First-principles data

## K2Co3S4 in Fmmm
r²SCAN results
minimum cobalt–sulfur bond distance d_min: 2.19 Å
minimum potassium–sulfur bond distance d_min: 3.30 Å

## Nb2Mn3Ru in C2/m
r²SCAN results
first-neighbor distance r(Mn–Mn): 2.49 Å
minimum manganese–ruthenium bond distance d_min: 2.52 Å
minimum niobium–ruthenium bond distance d_min: 2.91 Å

## Cs3AlO3 in P21/c
r²SCAN results
minimum aluminum–oxygen bond distance d_min: 1.75 Å
minimum cesium–oxygen bond distance d_min: 2.79 Å

## C36H42O2 in P-1
r2SCAN+rVV10 results
minimum carbon–hydrogen bond distance d_min: 1.08 Å
first-neighbor distance r(C–C): 1.38 Å
minimum carbon–oxygen bond distance d_min: 1.38 Å

## LiHgSBr in Pmma
r2SCAN+rVV10 results
minimum mercury–sulfur bond distance d_min: 2.36 Å
minimum lithium–sulfur bond distance d_min: 2.45 Å
minimum lithium–bromine bond distance d_min: 2.47 Å

## NbCuIn2 in P4/mmm
r²SCAN results
minimum copper–indium bond distance d_min: 2.92 Å
minimum niobium–indium bond distance d_min: 2.92 Å

## CoTiRuO6 in P-31c
r2SCAN+U results
minimum ruthenium–oxygen bond distance d_min: 1.92 Å
minimum titanium–oxygen bond distance d_min: 1.95 Å
minimum cobalt–oxygen bond distance d_min: 2.07 Å

## LaYGaAl in F-43m
r²SCAN results
minimum lanthanum–aluminum bond distance d_min: 3.20 Å
minimum lanthanum–gallium bond distance d_min: 3.20 Å
minimum yttrium–gallium bond distance d_min: 3.20 Å

## NiFeCrO4 spinel in P4122
r2SCAN+U results
minimum iron–oxygen bond distance d_min: 1.89 Å
minimum chromium–oxygen bond distance d_min: 1.97 Å
minimum nickel–oxygen bond distance d_min: 2.04 Å

## Sr2Zn3AlSi4 in P-4m2
r²SCAN results
minimum zinc–silicon bond distance d_min: 2.47 Å
minimum aluminum–silicon bond distance d_min: 2.57 Å
minimum strontium–zinc bond distance d_min: 3.28 Å

## Pd2HfSb in P4/mmm
r²SCAN results
first-neighbor distance r(Pd–Pd): 2.71 Å
minimum palladium–hafnium bond distance d_min: 2.86 Å
minimum hafnium–antimony bond distance d_min: 2.95 Å

## ScCoGa4 in Cmcm
r²SCAN results
minimum cobalt–gallium bond distance d_min: 2.31 Å
first-neighbor distance r(Ga–Ga): 2.58 Å
minimum scandium–gallium bond distance d_min: 2.86 Å

## C7H15N3O6 in P1
r2SCAN+rVV10 results
minimum hydrogen–oxygen bond distance d_min: 0.97 Å
minimum hydrogen–nitrogen bond distance d_min: 1.02 Å
minimum carbon–hydrogen bond distance d_min: 1.09 Å
minimum carbon–oxygen bond distance d_min: 1.24 Å

## C5H5CuN4 in Pca21
r2SCAN+rVV10 results
minimum nitrogen–hydrogen bond distance d_min: 1.01 Å
minimum carbon–hydrogen bond distance d_min: 1.08 Å
minimum carbon–nitrogen bond distance d_min: 1.17 Å
minimum copper–carbon bond distance d_min: 1.86 Å

## Zr3Rh2 in P4/mmm
r²SCAN results
minimum zirconium–rhodium bond distance d_min: 2.81 Å
first-neighbor distance r(Zr–Zr): 3.12 Å

## Y4BiN3 in P63/mmc
r²SCAN results
minimum yttrium–nitrogen bond distance d_min: 2.36 Å
minimum yttrium–bismuth bond distance d_min: 3.24 Å

## K2CrMoN4 in P1
r²SCAN results
minimum chromium–nitrogen bond distance d_min: 1.80 Å
minimum molybdenum–nitrogen bond distance d_min: 1.85 Å
minimum potassium–nitrogen bond distance d_min: 2.82 Å

## Sr2AcTaO6 in P21/c
r²SCAN results
minimum tantalum–oxygen bond distance d_min: 1.99 Å
minimum actinium–oxygen bond distance d_min: 2.44 Å
minimum strontium–oxygen bond distance d_min: 2.49 Å

## Sr2NbMoO6 in Fm-3m
r2SCAN+U results
minimum niobium–oxygen bond distance d_min: 1.97 Å
minimum molybdenum–oxygen bond distance d_min: 2.07 Å
minimum strontium–oxygen bond distance d_min: 2.86 Å

## LaBi3Mn4O12 in Pm
r2SCAN+U results
minimum manganese–oxygen bond distance d_min: 1.92 Å
minimum bismuth–oxygen bond distance d_min: 2.30 Å
minimum lanthanum–oxygen bond distance d_min: 2.43 Å

## V3Cr2Ru in P4/mmm
r²SCAN results
minimum vanadium–chromium bond distance d_min: 2.53 Å
minimum vanadium–ruthenium bond distance d_min: 2.59 Å

## Ti4Nb3Pt2 in P-3m1
r²SCAN results
first-neighbor distance r(Nb–Nb): 2.72 Å
minimum titanium–niobium bond distance d_min: 2.72 Å
minimum titanium–platinum bond distance d_min: 2.72 Å

## Mo5Cr in Cmmm
r²SCAN results
first-neighbor distance r(Mo–Mo): 2.67 Å
minimum molybdenum–chromium bond distance d_min: 2.68 Å

## Gd2(CN2)NBr in Cmmm
r²SCAN results
minimum carbon–nitrogen bond distance d_min: 1.23 Å
minimum gadolinium–nitrogen bond distance d_min: 2.23 Å
minimum gadolinium–bromine bond distance d_min: 3.17 Å